First-principles data

formula & symmetry & case & method & remark & result \\
\hline
amorphous Al2O3 on an amorphous In3GaZn2O8 substrate & - & Zn atom (bonded to 3 O at 1.92 to 2.06 Å, 1 Zn at 2.44 Å and 1 In at 2.95 Å; 1.5 Å from the defect's centre; 5.4 Å into the amorphous In3GaZn2O8 from the interface) at an O vacancy (charge 0; 5.2 Å into the amorphous In3GaZn2O8 from the interface) in a stack & PBEsol ΔSCF on HSE06 geometries & atoms' shifts narrowly missed their lab check; one small model of the interface & core-level Zn 2p binding-energy shift (relative to the mean line inside the amorphous In3GaZn2O8 without the defect) 0.23 eV; initial-state part of the Zn 2p shift (relative to the mean line inside the amorphous In3GaZn2O8 without the defect) 0.90 eV; final-state (screening) part of the Zn 2p shift (relative to the mean line inside the amorphous In3GaZn2O8 without the defect) -0.67 eV \\
AlH3(N(CH3)3) adsorbed on Al/Cu-terminated θ-CuAl2(101) & - & - & r²SCAN+rVV10//rev-vdW-DF2 & the same calculation in rev-vdW-DF2 missed its lab check; a bond is so stretched that an adsorbate may be little more than its pieces & adsorption energy (negative if bound) -1.40 eV; formation energy (against Al(s), CH4(g), NH3(g) and H2(g)) 1.52 eV \\
SiH3Cl* dissociation to SiH2Cl* + H* over Br-precovered (8.8 nm⁻²), Si-terminated C54-TiSi2(111) & - & supercell area of 1.36 nm² & optB88-vdW//rev-vdW-DF2 & the same calculation in rev-vdW-DF2 missed its lab check on clean surfaces' barriers; the surface itself rearranges; the layer rearranges into a lower form than its reference; the layer has a lower arrangement that the search missed; the barrier may be too high, as the path starts above the reactants' lowest state; counts from the reactant's rearranged layer; the top may be too high, as its layer is in a higher form than the reactant's; the search may have missed a lower arrangement of the layer; may include a further rebuilding of the surface; the layer is metastable & activation barrier from the adsorbed reactant 2.05 eV \\
ScAl & Pm-3m & Na migration by the vacancy mechanism, on Al's site, paired with a vacancy of Al, rich limits set by the pure elements or spontaneous vacancies, ignoring other compounds & optB86b-vdW on r²SCAN geometries & the same calculation in r2SCAN missed its lab check; the whole cell distorts, so it may depend on the cell's size; an upper bound; diffusion in real samples may be far faster & activation energy of diffusion with equilibrium vacancies (Sc-rich) 3.15 eV; activation energy of diffusion with equilibrium vacancies (Al-rich) 4.10 eV \\
V_O near the HfO2/GaN(0001) interface & - & amorphous HfO2 on GaN(0001) (Ga face), interface no. 1, 3.0 Å from the interface into the HfO2, site with 3 Hf nearest neighbours & HSE06 & one site in one model; one charge is only metastable; the glass itself may hold the carrier; includes a wider rearrangement of the stack; the defect moves or rebonds away from this site; this method missed its lab check & transition level above valence band of GaN (+1/0) 3.84 eV; transition level below conduction band of GaN (+1/0) -0.63 eV; transition level above valence band of amorphous HfO2 (+1/0) 4.74 eV; transition level below conduction band of amorphous HfO2 (+1/0) 0.81 eV \\
Si dangling bond (backed by two N and one O) with Al in place of the Si near the interface of SiO2 on Si3N4 & - & a-Si3N4 side of interface 2, d = 0.7 Å & HSE06 & one site in one model & net spin moment (charge state -1) 1 μB; length of the Al atom's shortest bond, to O (charge state -1) 1.757 Å; intrinsic atomic orbital (IAO) charge of the Al atom (charge state -1) 0.82 e; largest Hirshfeld spin of one atom, on Al (charge state -1) 0.59 μB \\
yttrium-doped HfO2 in the polar Pca2_1 phase, Y on 6.25% of cation sites with compensating V_O on 1.56% of O sites & - & (111) film, +1% biaxial strain, Hf30Y2O63 SQS cell, homogeneous polarization switching via Pbcm with O crossing the cation planes & r2SCAN & the same calculation in r2SCAN+rVV10 missed its lab check; real films switch at far lower fields & intrinsic coercive field from the path's steepest slope (forward) 20.0 MV/cm; intrinsic coercive field from the path's steepest slope (backward) 19.5 MV/cm \\
cubic cobalt disilicide & #225 & fluorite, sheared on the (110) plane in the [001] direction, all other stresses relaxed to zero & RPBE & the same calculation in r2SCAN missed its lab check; in r2SCAN an instability sets in before the peak & ideal shear strength (first peak of the true stress) 18.5 GPa \\
c-boron nitride & - & N vacancy complexed with substitutional Mg on the B site, charge 0, atom: N with 3 B at 1.50 Å and 1 Mg at 1.91 Å, 1.9 Å from the defect & r²SCAN ΔSCF & such values missed their lab check & core-level N 1s binding-energy shift (relative to the perfect crystal) -1.54 eV; initial-state part of the N 1s shift (relative to the perfect crystal) -1.73 eV; final-state (screening) part of the N 1s shift (relative to the perfect crystal) 0.19 eV \\
In-Ga-Zn oxide (amorphous, 2:1:3 metal atomic ratio) & - & O atom (bonded to 1 In, 1 Ga and 2 Zn; 2.64 Å from the defect) at an O vacancy holding one H (charge -1; as H on metal; the missing O was bonded to 3 In and 1 Zn; nearest metals In at 2.0 Å, Zn at 2.4 Å, In at 2.4 Å, In at 2.5 Å and Zn at 2.9 Å) & r2SCAN & such values missed their lab check; a learned potential made the glass; metals trap two of the electrons, and in HSE06 such forms are almost never as stable as charge +1; includes a lasting rearrangement of the glass & quadrupole coupling C_Q of ¹⁷O 1.53 MHz; field-gradient asymmetry η 0.89 \\
diamond cubic Si & Fd-3m & Se on Si's site next to interstitial O, charge +1, spin 1/2, about Cs symmetry, nucleus: Si with 3 Si at 2.33 to 2.35 Å and 1 Se at 2.59 Å, with the most spin, mean of 2 alike & DD-PBE0 on HSE06 geometries & probably depends on the cell's size; the isotropic part lacks core polarization & isotropic ²⁹Si hyperfine coupling a -43.9 MHz; axial ²⁹Si hyperfine coupling b (A∥ = a + 2b) -16.6 MHz \\
ruthenium metal & #194 & ordered alloy with Mn substituting for 1 of 16 Ru atoms, neutral Ru15Mn supercell, space group P-6m2, uniaxial tension along [0001], all other stress components relaxed & r2SCAN & - & volume change (at 1% tensile strain) 0.6 %; volume change (at 2.5% tensile strain) 1.5 %; volume change (at 5% tensile strain) 3.2 %; volume change (at 7.5% tensile strain) 4.9 %; volume change (at 8.8% tensile strain) 5.7 %; volume change (at 10% tensile strain) 6.5 % \\